Compound	Case	Functional	Remark	Result
otherwise clean Si(001)-2×1, with its top two layers of Ge	reaction H* + H* → H2(g) (recombinative desorption) at the two atoms of one dimer (Ge-H and Ge-H), periodic surface cell, 2.36 nm²	rev-vdW-DF2//r2SCAN+rVV10	r2SCAN+rVV10 missed its lab check on barriers; a higher saddle may lie on the way; other bonds change too; the surface rearranged as it relaxed	energy barrier 1.72 eV; barrier for the back reaction of the adsorbed products 0.98 eV
Si(100)-(2×1), with one Cl on each dimer atom	etch step Cl(g) → Cl (on its neighbour Si), with the surface's Ge-Si (the named bond) parted (the first reaction of Cl• near the Ge-Si dimer bond of (*Si)2(*SiCl)GeCl; Ge in place of the reacting Si atom), 1.18 nm² cell	HSE06-D3(BJ)//r2SCAN+rVV10	this method missed its lab check on barriers; another bond may react more easily; its electronic state is in doubt; semilocal DFT tends to lower or remove radicals' barriers; the etchant has already bound at the start; the path was followed in a higher electronic state; the saddle may be that of another motion	E<sub>a</sub> from an intermediate 0.67 eV
amorphous SiO2 with 4.1 OH per nm²	etch step (*O)Si(OH)3 + H2O(g) → *OH + Si(OH)4(g) (H2O breaking the last Si-O back bond; once the site has reacted with 2 H2O), at the Si that starts bonded to O at 1.62, O at 1.63, O at 1.63 and O at 1.63 Å, whose 1.63 Å bond breaks, 1.45 nm² cell	r2SCAN+rVV10	this method missed its lab check on barriers; a higher saddle may lie on the way; one patch of a glass that a learned potential made; one site of one small amorphous model; the surface is metastable, as it has a lower form	intrinsic activation barrier (referenced to the adsorbed reactants) 1.61 eV; TS energy relative to isolated reactants 0.90 eV; transition-state energy relative to the adsorbed products 1.03 eV